## AuIn2AsTe2 (space group I-42m)
r2SCAN results
shear modulus G: 11 GPa
Young's modulus: 29 GPa

## TiH (space group F-43m)
the relaxation of a second structure type (r2SCAN+rVV10) results
Eg(rock salt) − Eg(starting phase) at the DFT level: 0.00 eV
ΔV/V for the transformation to the NaCl-type structure: -9.9 %

## Cu3Pd(P2O7)2 (space group P-1)
r2SCAN+rVV10 results
mass per unit volume: 4.17 g/cm^3
formation energy with respect to competing phases: 4 meV per atom
cohesion energy: 5.03 eV atom⁻¹

## ScIn2N3 (space group P-3m1)
r2SCAN results
magnetic moment per atom: 0.00 μ_B/atom